Simulation summary

Co(NO) adsorbate on the Co/Si-terminated CoSi(100) facet; optB88-vdW//rev-vdW-DF2 (remark: the same calculation in rev-vdW-DF2 missed its lab check); energy of formation from Co(s), NH₃(g), H₂O(g) and H₂(g): 2.15 eV
anatase titanium dioxide, missing Ti atom (V_Ti), charge 0, spin 1, about C1 symmetry, nucleus: O with 1 O at 1.21 Å and 2 Ti at 2.47 to 2.69 Å, 1.21 Å from the atom with the most spin; HSE06 hybrid DFT (remark: the state is in doubt); principal component of A(¹⁷O) with the smallest absolute value: 46.2 MHz; intermediate-magnitude principal value of the ¹⁷O hyperfine tensor: -79.3 MHz; largest-magnitude principal value of the ¹⁷O hyperfine tensor: -81.1 MHz; core contribution to the ¹⁷O Fermi contact term: 68.0 MHz